{"formula": "AlLaMgMn2", "sg": "I-4m2, No. 119", "xc": "HSE06", "remark": "doubtful: it relaxed to a cell whose proportions differ from the given one's by over 8%", "near-Fermi-level density of states (DOS, window half-width ≈ 0.2 eV) [states/eV per atom]": 0.466, "spin polarisation near the Fermi level [%]": 26.13, "Voigt–Reuss–Hill shear modulus [GPa]": 19.18, "Young's modulus (Voigt–Reuss–Hill average) [GPa]": 50.98, "C11 [GPa]": 60.08, "C12 [GPa]": 42.74}
{"formula": "HgLaSi", "sg": "I4_1md, No. 109", "xc": "PBEsol", "near-Fermi-level density of states (DOS, window half-width ≈ 0.2 eV) [states/eV per atom]": 0.614, "Voigt–Reuss–Hill shear modulus [GPa]": 49.35, "Young's modulus (Voigt–Reuss–Hill average) [GPa]": 123.7, "C11 [GPa]": 134.3, "C12 [GPa]": 53.05, "C13 [GPa]": 53.19}
{"formula": "SrCdO2", "sg": "P4/mmm", "xc": "AM05", "near-Fermi-level density of states (DOS, window half-width ≈ 0.2 eV) [states/eV per atom]": 0.098}
{"formula": "C5Ge3Si2", "sg": "R3m, No. 160", "xc": "LDA", "near-Fermi-level density of states (DOS, window half-width ≈ 0.2 eV) [states/eV per atom]": 0.169}